transition-state theory on optB88-vdW//r²SCAN+rVV10 run on bare copper(111), (2,4-dimethylpentadienyl)(ethylcyclopentadienyl)ruthenium adsorbed on a full inhibitor layer of butanethiol (bound by BuSH → C4H9S* + ½ H2; 6.1 per nm²), 1.48 nm² cell, gas at 10 Pa (remark: not checked against measurements; with estimated vibrations) finished: log10(θ) at adsorption-desorption equilibrium for the intact molecule, 250 °C, reactions ignored = -10.1